First-principles data

GGA-PBE run on LiIr2Be [Fm-3m] finished: net magnetic moment = 0.00 μB/atom
r²SCAN run on Mn3AuZn [#107] finished: net magnetic moment = 0.73 μB/atom
HSE run on KHgI [#129] finished: net magnetic moment = 0.00 μB/atom
r²SCAN run on SrMgZn4P4 [#10] finished: net magnetic moment = 0.00 μB/atom
r2SCAN+D4 run on GeSeF2 [#119] finished: net magnetic moment = 0.00 μB/atom
optB86b-vdW run on Be(NH2)2 [#122] finished: net magnetic moment = 0.00 μB/atom
r²SCAN run on ScIr2 [#122] finished: net magnetic moment = 0.00 μB/atom
HSE run on RaBaS2 [R-3m] finished: net magnetic moment = 0.00 μB/atom
r2SCAN+rVV10 run on chromium selenide bromide [#59] (remark: the magnetic order is undecided) finished: net magnetic moment = 1.00 μB/atom
r2SCAN+rVV10 run on Ca2CdP2 [#36] finished: net magnetic moment = 0.00 μB/atom
r2SCAN+rVV10 run on SrGeP2S6 [#4] finished: net magnetic moment = 0.00 μB/atom
r2SCAN+rVV10 run on Rb2TlPo6 [#71] finished: net magnetic moment = 0.00 μB/atom
r2SCAN+rVV10 run on In3AlTeSe5 [Pm] finished: net magnetic moment = 0.00 μB/atom
r²SCAN run on Co2NiBe2B [#164] finished: net magnetic moment = 0.00 μB/atom
r2SCAN+rVV10 run on CsBS2 [I4/mcm] finished: net magnetic moment = 0.00 μB/atom
r²SCAN run on Mg2Pd4Si [#123] finished: net magnetic moment = 0.00 μB/atom
r2SCAN+rVV10 run on CrSeCl [F-43m] finished: net magnetic moment = 0.00 μB/atom
r²SCAN run on sodium hexafluorohafnate(IV) [#136] finished: net magnetic moment = 0.00 μB/atom
r2SCAN+rVV10 run on KLiSe [#129] finished: net magnetic moment = 0.00 μB/atom
r²SCAN run on CaIn2Sn2 [#65] finished: net magnetic moment = 0.00 μB/atom
r²SCAN run on Li6BeSi2 [P3m1] finished: net magnetic moment = 0.00 μB/atom
r2SCAN+rVV10 run on Bi2SnSe4 [R3m] finished: net magnetic moment = 0.00 μB/atom
r²SCAN run on YCd2In [P4/mmm] finished: net magnetic moment = 0.00 μB/atom
HSE run on Th3As4 [I-43d] finished: net magnetic moment = 0.00 μB/atom
optB86b-vdW run on Cu2IrCl6 [#148] finished: net magnetic moment = 0.00 μB/atom
r²SCAN run on K2AlBiH2 [#44] finished: net magnetic moment = 0.00 μB/atom
r²SCAN run on TiSb [P6/mmm] finished: net magnetic moment = 0.00 μB/atom
r²SCAN run on strontium difluoride [#189] finished: net magnetic moment = 0.00 μB/atom
r²SCAN run on ScTiAl6 [#225] finished: net magnetic moment = 0.00 μB/atom
r2SCAN+rVV10 run on plumbous bromide [#166] finished: net magnetic moment = 0.00 μB/atom
r²SCAN run on PtAsS [#187] finished: net magnetic moment = 0.00 μB/atom
r²SCAN run on ZrTaCN [R3m] finished: net magnetic moment = 0.00 μB/atom